Simulation summary

- triclinic Mg4CoV3P16O48 [P1, triclinic]: r2SCAN+U (remark: the magnetic order is undecided) largest atom-resolved magnetic moment 2.63 μB, μ0M 0.08 T, E(lowest non-FM order) − E(FM) -2 meV per magnetic atom